DFT results

With linear response in r2SCAN, we obtain for Mg₃B₅C [No. 187] (spin-orbit: if heavy) a r2SCAN electron-phonon coupling constant λ including any spin-orbit correction of 0.50.